Q: What does HSE06 give for the (010) surface of NbCoAl (Pnma) (5.8 Å film)?
A: The theoretical band-gap energy is 0.00 eV.